Simulation summary

CuNb [Pm-3m], on the lattice of CuZr by DFT (LDA) → density of states within about 0.2 eV of the Fermi energy 0.780 states/eV per atom, mean Fermi velocity ⟨v<sub>F</sub>⟩ 3.564 10⁵ m/s